Calculated properties

Formula	Symmetry	Functional	Remark	Energy relative to the composition-weighted average of ICl and BrCl in their Cm forms [meV per atom]
IBrCl2	Cm, no. 8	LDA	doubtful: the cell and its end members may not have kept one structure	-8.610